First-principles data

1. orthorhombic CuGeO₃, (001) in-plane biaxial strain of -0.5%: rVV10 (remark: not the ground state) total magnetic moment per atom 0.20 μB per atom
2. ordered Ta₀.₅Nb₀.₅Cr₂ (#119): PET-OMat-S (machine-learned potential) maximum zone-centre vibrational frequency of the computational cell 397.6 1/cm, mixing energy relative to TaCr₂ and NbCr₂ in the Fd3̄m structure -1.238 meV per atom